Simulation summary

LaRuGe3 in I4mm, r2SCAN structure by r2SCAN + Boltzmann transport with a constant mean free path (remark: this method missed its lab check; the bands' parts of the mean Hall coefficient nearly cancel, so unequal scattering could change even its sign) -> apparent carrier concentration from the magnitude of the mean Hall coefficient at 295 K 10.3 ×10²² cm⁻³, μ_H/λ at 295 K (mean free path λ in nm) 0.330 cm² V⁻¹ s⁻¹
MgPt5P (magnesium platinum phosphide) in P4/mmm, r2SCAN-relaxed structure by r2SCAN+SOC + Boltzmann transport with a constant mean free path (remark: the same calculation in r2SCAN missed its lab check) -> apparent carrier concentration from the magnitude of the mean Hall coefficient at 295 K 1.34 ×10²² cm⁻³, μ_H/λ at 295 K (mean free path λ in nm) 2.82 cm² V⁻¹ s⁻¹
intermetallic TaIr in Pmma, relaxed using the r2SCAN functional, b the shortest axis and a the longest by r2SCAN+SOC + Boltzmann transport with a constant mean free path (remark: the same calculation in r2SCAN missed its lab check) -> apparent carrier concentration from the magnitude of the mean Hall coefficient at 295 K 101 ×10²² cm⁻³, μ_H/λ at 295 K (mean free path λ in nm) 0.0651 cm² V⁻¹ s⁻¹
Ti2AlN MAX phase, r2SCAN-relaxed structure by r2SCAN + Boltzmann transport with a constant mean free path (remark: this method missed its lab check; the bands' parts of the mean Hall coefficient nearly cancel, so unequal scattering could change even its sign) -> apparent carrier concentration from the magnitude of the mean Hall coefficient at 295 K 6.55 ×10²² cm⁻³, μ_H/λ at 295 K (mean free path λ in nm) 0.692 cm² V⁻¹ s⁻¹
intermetallic RhSn2 in Cmce, relaxed using the r2SCAN functional, b the shortest axis and a the longest by r2SCAN+SOC + Boltzmann transport with a constant mean free path (remark: the same calculation in r2SCAN missed its lab check; so anisotropic that a polycrystal's value can lie far from the mean) -> apparent carrier concentration from the magnitude of the mean Hall coefficient at 295 K 1.03 ×10²² cm⁻³, μ_H/λ at 295 K (mean free path λ in nm) 2.66 cm² V⁻¹ s⁻¹
intermetallic PdBe5 in F-43m, r2SCAN-relaxed structure by r2SCAN+SOC + Boltzmann transport with a constant mean free path (remark: the same calculation in r2SCAN missed its lab check) -> apparent carrier concentration from the magnitude of the mean Hall coefficient at 295 K 0.828 ×10²² cm⁻³, μ_H/λ at 295 K (mean free path λ in nm) 3.06 cm² V⁻¹ s⁻¹
intermetallic Mg3Pt in P6_3/mmc, r2SCAN-relaxed structure by r2SCAN + Boltzmann transport with a constant mean free path (remark: this method missed its lab check; the bands' parts of the mean Hall coefficient nearly cancel, so unequal scattering could change even its sign) -> apparent carrier concentration from the magnitude of the mean Hall coefficient at 295 K 36.7 ×10²² cm⁻³, μ_H/λ at 295 K (mean free path λ in nm) 0.154 cm² V⁻¹ s⁻¹
intermetallic CaAg in Cmcm, r2SCAN-relaxed structure, a < c < b by HSE06 + Boltzmann transport with a constant mean free path (remark: the same calculation in r2SCAN missed its lab check) -> apparent carrier concentration from the magnitude of the mean Hall coefficient at 295 K 7.95 ×10²² cm⁻³, μ_H/λ at 295 K (mean free path λ in nm) 0.575 cm² V⁻¹ s⁻¹
Sc2RuSi2 (scandium ruthenium silicide) in C2/m, relaxed using the r2SCAN functional, b the shortest axis and a the longest by HSE06 + Boltzmann transport with a constant mean free path (remark: the same calculation in r2SCAN missed its lab check; so anisotropic that a polycrystal's value can lie far from the mean) -> apparent carrier concentration from the magnitude of the mean Hall coefficient at 295 K 1.28 ×10²² cm⁻³, μ_H/λ at 295 K (mean free path λ in nm) 0.982 cm² V⁻¹ s⁻¹
NiAs-type lanthanum monoiodide, r2SCAN-relaxed structure by PBEsol + Boltzmann transport with a constant mean free path (remark: the same calculation in r2SCAN missed its lab check; the structure isn't fully relaxed; without dispersion, so weakly bound layers or chains may lie too far apart; so anisotropic that a polycrystal's value can lie far from the mean) -> apparent carrier concentration from the magnitude of the mean Hall coefficient at 295 K 1.33 ×10²² cm⁻³, μ_H/λ at 295 K (mean free path λ in nm) 1.50 cm² V⁻¹ s⁻¹
Cs2Cu5Se4 (cesium copper selenide) in Cmcm, r2SCAN-relaxed structure, a < c < b by LAK + Boltzmann transport with a constant mean free path (remark: the same calculation in r2SCAN missed its lab check; so anisotropic that a polycrystal's value can lie far from the mean; numerically unsure, as it hardly conducts in one direction) -> apparent carrier concentration from the magnitude of the mean Hall coefficient at 295 K 0.101 ×10²² cm⁻³
ZrNiH3 (zirconium nickel hydride) in Cmcm, r2SCAN-relaxed structure, a < c < b by PBEsol + Boltzmann transport with a constant mean free path (remark: the same calculation in r2SCAN missed its lab check) -> apparent carrier concentration from the magnitude of the mean Hall coefficient at 295 K 6.13 ×10²² cm⁻³, μ_H/λ at 295 K (mean free path λ in nm) 0.710 cm² V⁻¹ s⁻¹
LaIr2B2C in I4/mmm, r2SCAN structure by PBEsol + Boltzmann transport with a constant mean free path (remark: the same calculation in r2SCAN missed its lab check) -> apparent carrier concentration from the magnitude of the mean Hall coefficient at 295 K 1.96 ×10²² cm⁻³, μ_H/λ at 295 K (mean free path λ in nm) 2.51 cm² V⁻¹ s⁻¹
intermetallic Ba3Hg10In in Immm, r2SCAN-relaxed structure, a < b < c by r2SCAN + Boltzmann transport with a constant mean free path (remark: this method missed its lab check; the bands' parts of the mean Hall coefficient nearly cancel, so unequal scattering could change even its sign) -> apparent carrier concentration from the magnitude of the mean Hall coefficient at 295 K 11.0 ×10²² cm⁻³, μ_H/λ at 295 K (mean free path λ in nm) 0.202 cm² V⁻¹ s⁻¹
Y3Os8B6 (yttrium osmium boride) in Fmmm, r2SCAN-relaxed structure, a < b < c by LAK + Boltzmann transport with a constant mean free path (remark: the same calculation in r2SCAN missed its lab check) -> apparent carrier concentration from the magnitude of the mean Hall coefficient at 295 K 2.37 ×10²² cm⁻³, μ_H/λ at 295 K (mean free path λ in nm) 1.62 cm² V⁻¹ s⁻¹
Hf3Al3C5 (hafnium aluminum carbide) in P6_3/mmc, r2SCAN-relaxed structure by r2SCAN+SOC + Boltzmann transport with a constant mean free path (remark: the same calculation in r2SCAN missed its lab check; so anisotropic that a polycrystal's value can lie far from the mean; numerically unsure, as it hardly conducts in one direction) -> apparent carrier concentration from the magnitude of the mean Hall coefficient at 295 K 1.23 ×10²² cm⁻³
Rb4Au7Sn2 in R-3m, r2SCAN structure by r2SCAN + Boltzmann transport with a constant mean free path (remark: this method missed its lab check) -> apparent carrier concentration from the magnitude of the mean Hall coefficient at 295 K 0.486 ×10²² cm⁻³, μ_H/λ at 295 K (mean free path λ in nm) 2.79 cm² V⁻¹ s⁻¹
Ba5Ga5Pb in P-6m2, r2SCAN structure by LAK + Boltzmann transport with a constant mean free path (remark: the same calculation in r2SCAN missed its lab check; may not be converged) -> apparent carrier concentration from the magnitude of the mean Hall coefficient at 295 K 0.722 ×10²² cm⁻³, μ_H/λ at 295 K (mean free path λ in nm) 2.32 cm² V⁻¹ s⁻¹
Pt5CdP (platinum cadmium phosphide) in P4/mmm, r2SCAN-relaxed structure by r2SCAN + Boltzmann transport with a constant mean free path (remark: this method missed its lab check) -> apparent carrier concentration from the magnitude of the mean Hall coefficient at 295 K 1.47 ×10²² cm⁻³, μ_H/λ at 295 K (mean free path λ in nm) 2.74 cm² V⁻¹ s⁻¹
intermetallic LiRuSn4 in I4/mcm, r2SCAN-relaxed structure by LAK + Boltzmann transport with a constant mean free path (remark: the same calculation in r2SCAN missed its lab check; so anisotropic that a polycrystal's value can lie far from the mean) -> apparent carrier concentration from the magnitude of the mean Hall coefficient at 295 K 0.617 ×10²² cm⁻³, μ_H/λ at 295 K (mean free path λ in nm) 4.73 cm² V⁻¹ s⁻¹
HfOsP in P-62m, r2SCAN structure by r2SCAN+SOC + Boltzmann transport with a constant mean free path (remark: the same calculation in r2SCAN missed its lab check; so anisotropic that a polycrystal's value can lie far from the mean) -> apparent carrier concentration from the magnitude of the mean Hall coefficient at 295 K 1.97 ×10²² cm⁻³, μ_H/λ at 295 K (mean free path λ in nm) 1.67 cm² V⁻¹ s⁻¹
B1 lutetium monotelluride, r2SCAN-relaxed structure by LAK + Boltzmann transport with a constant mean free path (remark: the same calculation in r2SCAN missed its lab check; without dispersion, so weakly bound layers or chains may lie too far apart; the lattice has imaginary phonons at 295 K in one or more functionals) -> apparent carrier concentration from the magnitude of the mean Hall coefficient at 295 K 2.31 ×10²² cm⁻³, μ_H/λ at 295 K (mean free path λ in nm) 2.35 cm² V⁻¹ s⁻¹
ScIrGe (scandium iridium germanide) in Pnma, relaxed using the r2SCAN functional, b the shortest axis and c the longest by HSE06 + Boltzmann transport with a constant mean free path (remark: the same calculation in r2SCAN missed its lab check; its Fermi surface is small, so slight doping could change this greatly; the mean Hall coefficient's sign depends on the scattering that is assumed) -> apparent carrier concentration from the magnitude of the mean Hall coefficient at 295 K 0.853 ×10²² cm⁻³, μ_H/λ at 295 K (mean free path λ in nm) 0.455 cm² V⁻¹ s⁻¹
ThCr2Si2-type LaPd2As2, r2SCAN-relaxed structure by HSE06 + Boltzmann transport with a constant mean free path (remark: the same calculation in r2SCAN missed its lab check) -> apparent carrier concentration from the magnitude of the mean Hall coefficient at 295 K 1.62 ×10²² cm⁻³, μ_H/λ at 295 K (mean free path λ in nm) 1.99 cm² V⁻¹ s⁻¹
CaPd2Si2 in I4/mmm, r2SCAN structure by r2SCAN + Boltzmann transport with a constant mean free path (remark: this method missed its lab check; the bands' parts of the mean Hall coefficient nearly cancel, so unequal scattering could change even its sign) -> apparent carrier concentration from the magnitude of the mean Hall coefficient at 295 K 13.2 ×10²² cm⁻³, μ_H/λ at 295 K (mean free path λ in nm) 0.427 cm² V⁻¹ s⁻¹
cubic rhenium trioxide, r2SCAN-relaxed structure by PBEsol + Boltzmann transport with a constant mean free path (remark: the same calculation in r2SCAN missed its lab check) -> apparent carrier concentration from the magnitude of the mean Hall coefficient at 295 K 2.54 ×10²² cm⁻³, μ_H/λ at 295 K (mean free path λ in nm) 1.90 cm² V⁻¹ s⁻¹
Pt5TlAs (platinum thallium arsenide) in P4/mmm, r2SCAN-relaxed structure by PBEsol + Boltzmann transport with a constant mean free path (remark: the same calculation in r2SCAN missed its lab check) -> apparent carrier concentration from the magnitude of the mean Hall coefficient at 295 K 1.10 ×10²² cm⁻³, μ_H/λ at 295 K (mean free path λ in nm) 1.59 cm² V⁻¹ s⁻¹
Y4PtGa12 in Im-3m, r2SCAN structure by PBEsol + Boltzmann transport with a constant mean free path (remark: the same calculation in r2SCAN missed its lab check) -> apparent carrier concentration from the magnitude of the mean Hall coefficient at 295 K 1.26 ×10²² cm⁻³, μ_H/λ at 295 K (mean free path λ in nm) 1.86 cm² V⁻¹ s⁻¹
intermetallic NaLi5Sn4 in R3m, r2SCAN-relaxed structure by PBEsol + Boltzmann transport with a constant mean free path (remark: the same calculation in r2SCAN missed its lab check) -> apparent carrier concentration from the magnitude of the mean Hall coefficient at 295 K 0.845 ×10²² cm⁻³, μ_H/λ at 295 K (mean free path λ in nm) 2.08 cm² V⁻¹ s⁻¹
Heusler Cu2HfAl in Fm-3m, r2SCAN-relaxed structure by HSE06 + Boltzmann transport with a constant mean free path (remark: the same calculation in r2SCAN missed its lab check) -> apparent carrier concentration from the magnitude of the mean Hall coefficient at 295 K 3.04 ×10²² cm⁻³, μ_H/λ at 295 K (mean free path λ in nm) 1.73 cm² V⁻¹ s⁻¹
intermetallic La2Zn5Pb in Cmcm, r2SCAN-relaxed structure, a < c < b by LAK + Boltzmann transport with a constant mean free path (remark: the same calculation in r2SCAN missed its lab check; so anisotropic that a polycrystal's value can lie far from the mean) -> apparent carrier concentration from the magnitude of the mean Hall coefficient at 295 K 3.09 ×10²² cm⁻³, μ_H/λ at 295 K (mean free path λ in nm) 0.737 cm² V⁻¹ s⁻¹
intermetallic YCoAl2 in Cmcm, r2SCAN-relaxed structure, a < c < b by r2SCAN + Boltzmann transport with a constant mean free path (remark: this method missed its lab check) -> apparent carrier concentration from the magnitude of the mean Hall coefficient at 295 K 5.57 ×10²² cm⁻³, μ_H/λ at 295 K (mean free path λ in nm) 0.834 cm² V⁻¹ s⁻¹